Calculated properties

compound & symmetry & theory & result \\
\hline
Ba2ScPt4Ga3 & P-4m2 & r2SCAN meta-GGA & interband ε_2 at 0.5 eV 82; interband ε_2 at 0.75 eV 43; interband ε_2 at 1 eV 26; interband ε_2 at 1.25 eV 29; interband ε_2 at 1.5 eV 23; interband ε_2 at 2 eV 10 \\
LiHgGaF6 & P-31c & r2SCAN shifted to the HSE06 gap & direct optical absorption onset E_onset at 1 μm⁻¹ 5.45 eV; calculated absorption edge offset above E_g 0.70 eV; direct optical absorption onset E_onset at 10 μm⁻¹ 6.25 eV; α at 589 nm (direct transitions only) 0.00 per μm; ideal solar conversion efficiency of a 0.5 micron thick PV cell without phonon-assisted absorption 0.0 % \\